DFT results

formula & symmetry & system & method & remark & result \\
\hline
trigonal KNaSeS & P3m1 & - & rMS-RPBEl & - & volume per atom 31.1 Å³/atom \\
hexagonal Mn$_2$Ge & P6$_3$/mmc & -0.5% equibiaxial strain in (0001) & HSE06 & doubtful & volume per atom 16.4 Å³/atom \\
orthorhombic Sn$_3$SiGe$_4$ & Amm2 & +0.5% equibiaxial strain in (100) & PBEsol & - & density of states within about 0.2 eV of the Fermi energy 0.086 states/eV per atom; E(ε) − E(0) 0.446 meV atom⁻¹; avg. in-plane stress (+ = tension) 0.541 GPa \\
trigonal VTi$_2$ & P$\bar{3}$m1 & - & HSE06 & doubtful: it includes the strain energy of another functional's geometry & E$_f$ 0.18 eV atom⁻¹ \\